orthorhombic Y4Sn3Si (space group Amm2)
functional: PBEsol with the coupling to phonons
Sommerfeld coefficient: 13.65 mJ/(mol K²)

Heusler LiAg2In (space group Fm-3m)
functional: PBEsol with the coupling to phonons
Sommerfeld coefficient: 3.64 mJ/(mol K²)

hexagonal LaPd5 (space group P6/mmm)
functional: PBEsol with the coupling to phonons
Sommerfeld coefficient: 21.23 mJ/(mol K²)

cubic LiPtAl2 (space group Fm-3m)
functional: PBEsol with the coupling to phonons
Sommerfeld coefficient: 2.97 mJ/(mol K²)